DFT results

Compound; Space group; Case; Theory; Result
tetragonal La8Ge5Se; I-4, no. 82; -; r2SCAN meta-GGA; phonon-limited resistivity at 300 K along the most conductive direction (r2SCAN, with any spin-orbit correction) 305.01 μΩ cm
Ti3Nb2Mo; C2/m; spin-orbit: if heavy; r2SCAN meta-GGA; "phonon-limited resistivity at 300 K along the most conductive direction (r2SCAN, with any spin-orbit correction) 54.36 μΩ cm; maximum-to-minimum directional resistivity ratio from r2SCAN with any spin-orbit coupling correction 1.66; r2SCAN Ziman electron-phonon resistivity at 77 K, SOC-corrected where applicable 10.62 μΩ cm; d ln ρ_e-ph/dT at T = 300 K (r2SCAN, SOC-corrected where applicable) 0.363 % per K; Drude relaxation time at 300 K (r2SCAN, with any spin-orbit correction) 4.8 fs; Drude plasma frequency calculated with r2SCAN 3.79 eV"
ZrNb2C2; R-3m; spin-orbit: if heavy; r2SCAN meta-GGA; "phonon-limited resistivity at 300 K along the most conductive direction (r2SCAN, with any spin-orbit correction) 16.98 μΩ cm; maximum-to-minimum directional resistivity ratio from r2SCAN with any spin-orbit coupling correction 1.24; r2SCAN Ziman electron-phonon resistivity at 77 K, SOC-corrected where applicable 1.54 μΩ cm; phonon-limited temperature coefficient of resistivity α (300 K) 0.459 % per K; Drude relaxation time at 300 K (r2SCAN, with any spin-orbit correction) 20.2 fs; ω_p (r2SCAN + SOC correction, if any) 3.65 eV"
Zr4Zn2O; P4/mmm; spin-orbit: if heavy; r2SCAN meta-GGA; "phonon-limited resistivity at 300 K along the most conductive direction (r2SCAN, with any spin-orbit correction) 40.80 μΩ cm; maximum-to-minimum directional resistivity ratio from r2SCAN with any spin-orbit coupling correction 2.60; r2SCAN Ziman electron-phonon resistivity at 77 K, SOC-corrected where applicable 9.06 μΩ cm; d ln ρ_e-ph/dT at T = 300 K (r2SCAN, SOC-corrected where applicable) 0.360 % per K; Drude relaxation time at 300 K (r2SCAN, with any spin-orbit correction) 8.7 fs; ω_p (r2SCAN + SOC correction, if any) 3.31 eV"
triclinic Cu2Pd3Li4; P-1, no. 2; -; r2SCAN meta-GGA; phonon-limited resistivity at 300 K along the most conductive direction (r2SCAN, with any spin-orbit correction) 6.55 μΩ cm
rock-salt ScSe; Fm-3m, no. 225; spin-orbit: if heavy; r2SCAN meta-GGA; "phonon-limited resistivity at 300 K along the most conductive direction (r2SCAN, with any spin-orbit correction) 55.80 μΩ cm; maximum-to-minimum directional resistivity ratio from r2SCAN with any spin-orbit coupling correction 1.00; r2SCAN Ziman electron-phonon resistivity at 77 K, SOC-corrected where applicable 11.58 μΩ cm; d ln ρ_e-ph/dT at T = 300 K (r2SCAN, SOC-corrected where applicable) 0.345 % per K; Drude relaxation time at 300 K (r2SCAN, with any spin-orbit correction) 2.4 fs; ω_p (r2SCAN + SOC correction, if any) 6.01 eV"
monoclinic Zr4BN2; C2/m, no. 12; spin-orbit: if heavy; r2SCAN meta-GGA; "phonon-limited resistivity at 300 K along the most conductive direction (r2SCAN, with any spin-orbit correction) 29.81 μΩ cm; maximum-to-minimum directional resistivity ratio from r2SCAN with any spin-orbit coupling correction 1.71; r2SCAN Ziman electron-phonon resistivity at 77 K, SOC-corrected where applicable 3.27 μΩ cm; phonon-limited temperature coefficient of resistivity α (300 K) 0.444 % per K; Drude relaxation time at 300 K (r2SCAN, with any spin-orbit correction) 12.0 fs; ω_p (r2SCAN + SOC correction, if any) 3.27 eV"
ScNi2Si2; I4/mmm; -; r2SCAN meta-GGA; phonon-limited resistivity at 300 K along the most conductive direction (r2SCAN, with any spin-orbit correction) 11.01 μΩ cm
rhombohedral InSc2S; R-3m, no. 166; -; r2SCAN meta-GGA; phonon-limited resistivity at 300 K along the most conductive direction (r2SCAN, with any spin-orbit correction) 25.13 μΩ cm
hexagonal Ti2Ge; P-62m, no. 189; -; r2SCAN meta-GGA; phonon-limited resistivity at 300 K along the most conductive direction (r2SCAN, with any spin-orbit correction) 16.18 μΩ cm
rhombohedral In2ScS4; R-3m, no. 166; -; r2SCAN meta-GGA; phonon-limited resistivity at 300 K along the most conductive direction (r2SCAN, with any spin-orbit correction) 252.91 μΩ cm
Heusler InPd2Sc; -; -; r2SCAN meta-GGA; phonon-limited resistivity at 300 K along the most conductive direction (r2SCAN, with any spin-orbit correction) 16.74 μΩ cm
MgZr3Pd12; P4/mmm; -; r2SCAN meta-GGA; phonon-limited resistivity at 300 K along the most conductive direction (r2SCAN, with any spin-orbit correction) 9.48 μΩ cm
hexagonal PdTi2C; P63/mmc, no. 194; -; r2SCAN meta-GGA; phonon-limited resistivity at 300 K along the most conductive direction (r2SCAN, with any spin-orbit correction) 39.11 μΩ cm
AlB2-type NbB2; P6/mmm; -; r2SCAN meta-GGA; phonon-limited resistivity at 300 K along the most conductive direction (r2SCAN, with any spin-orbit correction) 9.86 μΩ cm
hexagonal AlTi4C3; P63/mmc, no. 194; -; r2SCAN meta-GGA; phonon-limited resistivity at 300 K along the most conductive direction (r2SCAN, with any spin-orbit correction) 12.34 μΩ cm
orthorhombic Y2LaGe4; Immm, no. 71; -; r2SCAN meta-GGA; phonon-limited resistivity at 300 K along the most conductive direction (r2SCAN, with any spin-orbit correction) 34.86 μΩ cm
orthorhombic CuDy3O; Cmcm, no. 63; -; r2SCAN meta-GGA; phonon-limited resistivity at 300 K along the most conductive direction (r2SCAN, with any spin-orbit correction) 50.56 μΩ cm
FeB-type TiSi; Pnma; -; r2SCAN meta-GGA; phonon-limited resistivity at 300 K along the most conductive direction (r2SCAN, with any spin-orbit correction) 20.27 μΩ cm
orthorhombic TiSc2N2; Immm, no. 71; -; r2SCAN meta-GGA; phonon-limited resistivity at 300 K along the most conductive direction (r2SCAN, with any spin-orbit correction) 21.92 μΩ cm
rock-salt ZrN; -; spin-orbit: if heavy; r2SCAN meta-GGA; "phonon-limited resistivity at 300 K along the most conductive direction (r2SCAN, with any spin-orbit correction) 14.45 μΩ cm; maximum-to-minimum directional resistivity ratio from r2SCAN with any spin-orbit coupling correction 1.00; r2SCAN Ziman electron-phonon resistivity at 77 K, SOC-corrected where applicable 1.39 μΩ cm; d ln ρ_e-ph/dT at T = 300 K (r2SCAN, SOC-corrected where applicable) 0.421 % per K; Drude relaxation time at 300 K (r2SCAN, with any spin-orbit correction) 4.3 fs; ω_p (r2SCAN + SOC correction, if any) 8.90 eV"
trigonal Ru3Zr2Y; P-3m1, no. 164; spin-orbit: if heavy; r2SCAN meta-GGA; "phonon-limited resistivity at 300 K along the most conductive direction (r2SCAN, with any spin-orbit correction) 3.96 μΩ cm; maximum-to-minimum directional resistivity ratio from r2SCAN with any spin-orbit coupling correction 1.12; r2SCAN Ziman electron-phonon resistivity at 77 K, SOC-corrected where applicable 0.64 μΩ cm; d ln ρ_e-ph/dT at T = 300 K (r2SCAN, SOC-corrected where applicable) 0.363 % per K; Drude relaxation time at 300 K (r2SCAN, with any spin-orbit correction) 42.8 fs; ω_p (r2SCAN + SOC correction, if any) 5.18 eV"
Ca2Rh2Al; Immm; -; r2SCAN meta-GGA; phonon-limited resistivity at 300 K along the most conductive direction (r2SCAN, with any spin-orbit correction) 8.25 μΩ cm
Ti6Ge5; Ibam; -; r2SCAN meta-GGA; "phonon-limited resistivity at 300 K along the most conductive direction (r2SCAN, with any spin-orbit correction) 89.18 μΩ cm; phonon-limited resistivity–density product at 300 K 1074.1 μΩ cm g/cm³"
orthorhombic MoTiB2; Amm2, no. 38; -; r2SCAN meta-GGA; phonon-limited resistivity at 300 K along the most conductive direction (r2SCAN, with any spin-orbit correction) 11.84 μΩ cm
Sc2Al3; Fdd2; -; r2SCAN meta-GGA; phonon-limited resistivity at 300 K along the most conductive direction (r2SCAN, with any spin-orbit correction) 34.44 μΩ cm
cubic ZnRh; Pm-3m, no. 221; -; r2SCAN meta-GGA; phonon-limited resistivity at 300 K along the most conductive direction (r2SCAN, with any spin-orbit correction) 4.70 μΩ cm
413 MAX phase Ti4AlN3; -; -; r2SCAN meta-GGA; phonon-limited resistivity at 300 K along the most conductive direction (r2SCAN, with any spin-orbit correction) 43.95 μΩ cm
hexagonal Sc4GeN3; P63/mmc, no. 194; -; r2SCAN meta-GGA; phonon-limited resistivity at 300 K along the most conductive direction (r2SCAN, with any spin-orbit correction) 22.94 μΩ cm
orthorhombic Zr3SiC; Cmcm, no. 63; -; r2SCAN meta-GGA; phonon-limited resistivity at 300 K along the most conductive direction (r2SCAN, with any spin-orbit correction) 18.52 μΩ cm
tetragonal Zn3PdSc4; P4/mmm, no. 123; -; r2SCAN meta-GGA; phonon-limited resistivity at 300 K along the most conductive direction (r2SCAN, with any spin-orbit correction) 22.84 μΩ cm
NbVGeC; P63mc; spin-orbit: if heavy; r2SCAN meta-GGA; "phonon-limited resistivity at 300 K along the most conductive direction (r2SCAN, with any spin-orbit correction) 29.43 μΩ cm; maximum-to-minimum directional resistivity ratio from r2SCAN with any spin-orbit coupling correction 1.05; r2SCAN Ziman electron-phonon resistivity at 77 K, SOC-corrected where applicable 2.84 μΩ cm; d ln ρ_e-ph/dT at T = 300 K (r2SCAN, SOC-corrected where applicable) 0.429 % per K; Drude relaxation time at 300 K (r2SCAN, with any spin-orbit correction) 9.3 fs; ω_p (r2SCAN + SOC correction, if any) 4.15 eV"